Calculated properties

Calculations on Pt₃Si₂ in Cmcm with r2SCAN meta-GGA yield a heat of formation of -0.67 eV/atom.